DFT results

formula & symmetry & case & functional & remark & result \\
\hline
Hf3C & Immm, No. 71 & - & HSE & - & volume 18.4 Å3/atom \\
Ba4AsSe2I & P2/m & - & GGA-PBEsol & - & lowest optical phonon frequency at Γ (imaginary shown as negative) 45.75 cm-1 \\
InAuNiPd & Pmmm, No. 47 & -3% biaxial strain parallel to (001), zero out-of-plane strain & SevenNet-0 (machine-learned potential) & doubtful: it relaxed to a cell whose proportions differ from the given one's by over 8%; without LO-TO splitting & maximum zone-center phonon frequency (no LO-TO splitting) 222 cm-1 \\
Hg4SSeTe2 & Amm2, No. 38 & - & mBEEF & - & formation energy per atom -0.20 eV per atom \\
InHgRbF6 & P312, No. 149 & - & HSE & - & volume 20.2 Å3/atom \\
AgH4MoNSe4 & I-4 & on the lattice of AgH4MoNS4 & HSE06+D3 & - & calculated smallest valence-to-conduction band gap at the same k-point 1.781 eV \\
BeRbCl3 & Cmc21, No. 36 & - & G0W0+BSE & - & refractive index at 589 nm including excitonic effects 1.657 \\
Al3B4N7 & R3m, No. 160 & - & GGA-PBEsol & - & lowest optical phonon frequency at Γ (imaginary shown as negative) 110.4 cm-1; average ε∞ 4.889; average lattice thermal conductivity at 300 K 54.30 W m-1 K-1; lattice thermal conductivity perpendicular to the c axis at 300 K 58.18 W m-1 K-1; κph ∥ c at 300 K 46.55 W m-1 K-1; orientation-averaged phonon thermal conductivity at 300 K for isotopically pure material 55.70 W m-1 K-1 \\
Al3GaIn2P6 & P31m, No. 157 & - & evGW0@PBEsol & - & calculated smallest valence-to-conduction band gap at the same k-point 2.495 eV \\
LiNbO3-type ZnSnO3 & R3c & - & HSE & - & formation energy per atom -1.59 eV per atom \\
Y4Se3S3 & Pmc21 & - & rev-vdW-DF2 & doubtful: it includes the strain energy of another functional's geometry & formation energy per atom -2.10 eV per atom \\
LaSr2NaS4 & P2/m, No. 10 & - & MS0 & - & formation energy per atom -2.18 eV per atom \\
Ta5NbC6 & P-3m1, No. 164 & - & HSE & - & calculated band-gap energy 0.00 eV \\
ordered Ba0.75Ca0.25 & P-6m2, No. 187 & - & HSE & - & DOS near EF (about ±0.2 eV) 1.208 states/eV per atom \\
Ir2CaSiGe & I4mm, No. 107 & -1% (100) biaxial strain & HSE & - & volume 16.9 Å3/atom \\
LiCsTe & P4/nmm, No. 129 & - & DFT-LDA & - & directionally averaged hole effective mass (harmonic mean) 0.662 m₀; G_Hill 9.84 GPa; Hill-averaged Young's modulus 25.45 GPa; elastic constant C11 37.25 GPa; elastic constant C12 9.42 GPa \\